DFT results

With Boltzmann equation in PET-MAD, on a structure that the potential relaxed and DFT didn't, we obtain for Ag2AlGaTe4 in I-42m (temperature: 300) an orientationally averaged κ_ph at T = 300 K from the BTE with MLIP force constants of 2.93 W m-1 K-1, a largest eigenvalue of the κ_l tensor at 300 K (MLIP + BTE) of 3.18 W m-1 K-1, a lattice contribution to the thermal conductivity at 300 K, minimized over direction (Boltzmann equation, ML interatomic potential) of 2.42 W m-1 K-1, a κ_L anisotropy (max/min) at 300 K from the phonon BTE with an ML potential of 1.31, a MLIP-BTE average κ_lat at 300 K with no isotope scattering of 2.95 W m-1 K-1 and a mode-averaged relative phonon linewidth ⟨Γ/ω⟩ (MLFF + BTE, 300 K) of 2.13 %.
Calculations on BiCoTh in F-43m (temperature: 300) with Boltzmann equation in PET-MAD, on a structure that the potential relaxed and DFT didn't yield an orientationally averaged κ_ph at T = 300 K from the BTE with MLIP force constants of 6.98 W m-1 K-1, a largest eigenvalue of the κ_l tensor at 300 K (MLIP + BTE) of 6.98 W m-1 K-1, a lattice contribution to the thermal conductivity at 300 K, minimized over direction (Boltzmann equation, ML interatomic potential) of 6.98 W m-1 K-1, a κ_L anisotropy (max/min) at 300 K from the phonon BTE with an ML potential of 1.00, a MLIP-BTE average κ_lat at 300 K with no isotope scattering of 6.98 W m-1 K-1 and a mode-averaged relative phonon linewidth ⟨Γ/ω⟩ (MLFF + BTE, 300 K) of 1.90 %.
Calculations on Cr2O4Zn in Fd-3m (temperature: 300) with Boltzmann equation in PET-OMat, on a structure that the potential relaxed and DFT didn't yield an orientationally averaged κ_ph at T = 300 K from the BTE with MLIP force constants of 36.62 W m-1 K-1, a largest eigenvalue of the κ_l tensor at 300 K (MLIP + BTE) of 36.62 W m-1 K-1, a lattice contribution to the thermal conductivity at 300 K, minimized over direction (Boltzmann equation, ML interatomic potential) of 36.62 W m-1 K-1, a κ_L anisotropy (max/min) at 300 K from the phonon BTE with an ML potential of 1.00, a MLIP-BTE average κ_lat at 300 K with no isotope scattering of 37.99 W m-1 K-1 and a mode-averaged relative phonon linewidth ⟨Γ/ω⟩ (MLFF + BTE, 300 K) of 0.57 %.
Calculations on Cu2Ge2RbS6Tl in P4cc (temperature: 300) with Boltzmann equation in PET-MAD, on a structure that the potential relaxed and DFT didn't yield an orientationally averaged κ_ph at T = 300 K from the BTE with MLIP force constants of 0.52 W m-1 K-1, a largest eigenvalue of the κ_l tensor at 300 K (MLIP + BTE) of 1.09 W m-1 K-1, a lattice contribution to the thermal conductivity at 300 K, minimized over direction (Boltzmann equation, ML interatomic potential) of 0.24 W m-1 K-1, a κ_L anisotropy (max/min) at 300 K from the phonon BTE with an ML potential of 4.61, a MLIP-BTE average κ_lat at 300 K with no isotope scattering of 0.52 W m-1 K-1 and a mode-averaged relative phonon linewidth ⟨Γ/ω⟩ (MLFF + BTE, 300 K) of 5.58 %.
Calculations on GdH2S2Y in P-6m2 (temperature: 300) with Boltzmann equation in PET-OMat, on a structure that the potential relaxed and DFT didn't yield an orientationally averaged κ_ph at T = 300 K from the BTE with MLIP force constants of 10.38 W m-1 K-1, a largest eigenvalue of the κ_l tensor at 300 K (MLIP + BTE) of 12.17 W m-1 K-1, a lattice contribution to the thermal conductivity at 300 K, minimized over direction (Boltzmann equation, ML interatomic potential) of 6.81 W m-1 K-1, a κ_L anisotropy (max/min) at 300 K from the phonon BTE with an ML potential of 1.79, a MLIP-BTE average κ_lat at 300 K with no isotope scattering of 10.61 W m-1 K-1 and a mode-averaged relative phonon linewidth ⟨Γ/ω⟩ (MLFF + BTE, 300 K) of 1.18 %.
With Boltzmann equation in PET-MAD, on a structure that the potential relaxed and DFT didn't, we obtain for Au3NbTe4 in P-43m (temperature: 300) an orientationally averaged κ_ph at T = 300 K from the BTE with MLIP force constants of 1.96 W m-1 K-1, a largest eigenvalue of the κ_l tensor at 300 K (MLIP + BTE) of 1.96 W m-1 K-1, a lattice contribution to the thermal conductivity at 300 K, minimized over direction (Boltzmann equation, ML interatomic potential) of 1.96 W m-1 K-1, a κ_L anisotropy (max/min) at 300 K from the phonon BTE with an ML potential of 1.00, a MLIP-BTE average κ_lat at 300 K with no isotope scattering of 1.96 W m-1 K-1 and a mode-averaged relative phonon linewidth ⟨Γ/ω⟩ (MLFF + BTE, 300 K) of 3.94 %.
With Boltzmann equation in PET-MAD, on a structure that the potential relaxed and DFT didn't, we obtain for OZn in F-43m (temperature: 300) an orientationally averaged κ_ph at T = 300 K from the BTE with MLIP force constants of 65.58 W m-1 K-1, a largest eigenvalue of the κ_l tensor at 300 K (MLIP + BTE) of 65.58 W m-1 K-1, a lattice contribution to the thermal conductivity at 300 K, minimized over direction (Boltzmann equation, ML interatomic potential) of 65.58 W m-1 K-1, a κ_L anisotropy (max/min) at 300 K from the phonon BTE with an ML potential of 1.00, a MLIP-BTE average κ_lat at 300 K with no isotope scattering of 73.95 W m-1 K-1 and a mode-averaged relative phonon linewidth ⟨Γ/ω⟩ (MLFF + BTE, 300 K) of 0.63 %. In experiments on OZn (P63mc), the thermal conductivity is 0.6 W/(cm K), or 60 W/(m K).
Calculations on Mg2SSe in Fd-3m (temperature: 300) with Boltzmann equation in PET-MAD, on a structure that the potential relaxed and DFT didn't yield an orientationally averaged κ_ph at T = 300 K from the BTE with MLIP force constants of 5.58 W m-1 K-1, a largest eigenvalue of the κ_l tensor at 300 K (MLIP + BTE) of 5.58 W m-1 K-1, a lattice contribution to the thermal conductivity at 300 K, minimized over direction (Boltzmann equation, ML interatomic potential) of 5.58 W m-1 K-1, a κ_L anisotropy (max/min) at 300 K from the phonon BTE with an ML potential of 1.00, a MLIP-BTE average κ_lat at 300 K with no isotope scattering of 5.66 W m-1 K-1 and a mode-averaged relative phonon linewidth ⟨Γ/ω⟩ (MLFF + BTE, 300 K) of 2.37 %.
Calculations on Ga3In4N7 in P31 (temperature: 300) with Boltzmann equation in PET-MAD, on a structure that the potential relaxed and DFT didn't yield an orientationally averaged κ_ph at T = 300 K from the BTE with MLIP force constants of 25.99 W m-1 K-1, a largest eigenvalue of the κ_l tensor at 300 K (MLIP + BTE) of 32.07 W m-1 K-1, a lattice contribution to the thermal conductivity at 300 K, minimized over direction (Boltzmann equation, ML interatomic potential) of 22.95 W m-1 K-1, a κ_L anisotropy (max/min) at 300 K from the phonon BTE with an ML potential of 1.40, a MLIP-BTE average κ_lat at 300 K with no isotope scattering of 26.40 W m-1 K-1 and a mode-averaged relative phonon linewidth ⟨Γ/ω⟩ (MLFF + BTE, 300 K) of 0.29 %.
With Boltzmann equation in PET-MAD, on a structure that the potential relaxed and DFT didn't, we obtain for InGa3As4 in I-42m (temperature: 300) an orientationally averaged κ_ph at T = 300 K from the BTE with MLIP force constants of 19.15 W m-1 K-1, a largest eigenvalue of the κ_l tensor at 300 K (MLIP + BTE) of 19.77 W m-1 K-1, a lattice contribution to the thermal conductivity at 300 K, minimized over direction (Boltzmann equation, ML interatomic potential) of 17.91 W m-1 K-1, a κ_L anisotropy (max/min) at 300 K from the phonon BTE with an ML potential of 1.10, a MLIP-BTE average κ_lat at 300 K with no isotope scattering of 19.32 W m-1 K-1 and a mode-averaged relative phonon linewidth ⟨Γ/ω⟩ (MLFF + BTE, 300 K) of 0.65 %.
With Boltzmann equation in PET-OMAD, on a structure that the potential relaxed and DFT didn't, we obtain for SbScTe3 in R3m (temperature: 300) an orientationally averaged κ_ph at T = 300 K from the BTE with MLIP force constants of 2.33 W m-1 K-1, a largest eigenvalue of the κ_l tensor at 300 K (MLIP + BTE) of 2.91 W m-1 K-1, a lattice contribution to the thermal conductivity at 300 K, minimized over direction (Boltzmann equation, ML interatomic potential) of 1.16 W m-1 K-1, a κ_L anisotropy (max/min) at 300 K from the phonon BTE with an ML potential of 2.50, a MLIP-BTE average κ_lat at 300 K with no isotope scattering of 2.36 W m-1 K-1 and a mode-averaged relative phonon linewidth ⟨Γ/ω⟩ (MLFF + BTE, 300 K) of 1.77 %.
With Boltzmann equation in PET-OMat, on a structure that the potential relaxed and DFT didn't, we obtain for CoMg3O4 in R-3m (temperature: 300) an orientationally averaged κ_ph at T = 300 K from the BTE with MLIP force constants of 16.23 W m-1 K-1, a largest eigenvalue of the κ_l tensor at 300 K (MLIP + BTE) of 19.24 W m-1 K-1, a lattice contribution to the thermal conductivity at 300 K, minimized over direction (Boltzmann equation, ML interatomic potential) of 10.20 W m-1 K-1, a κ_L anisotropy (max/min) at 300 K from the phonon BTE with an ML potential of 1.89, a MLIP-BTE average κ_lat at 300 K with no isotope scattering of 17.04 W m-1 K-1 and a mode-averaged relative phonon linewidth ⟨Γ/ω⟩ (MLFF + BTE, 300 K) of 1.20 %.